Q: What does r²SCAN + a Boltzmann size-effect model give for eta2-CuAl (space group C2/m) ((100) top surface, current in that plane and perpendicular to [010], single crystal with fully diffuse surfaces) (remark: not checked against measurements; its bulk resistivity comes from a calculation that missed its lab check)?
A: The 295 K resistivity of a 5 nm-thick film is 16.4 μΩ·cm, the 295 K resistivity of a 10 nm-thick film is 10.6 μΩ·cm and the 295 K resistivity of a 20 nm-thick film is 7.44 μΩ·cm.

Task: estimate the a collision-limit estimate on ωB97M-V//PBE0-D3(BJ) result for the gas-phase reaction NbCl5 → NbCl4 + Cl (remark: not checked against measurements).
Answer: log₁₀ of the upper-bound high-pressure-limit rate coefficient in s⁻¹ at 200 °C -11.9, log₁₀ of the upper-bound high-pressure-limit rate coefficient in s⁻¹ at 300 °C -6.8 and log₁₀ of the upper-bound high-pressure-limit rate coefficient in s⁻¹ at 400 °C -3.2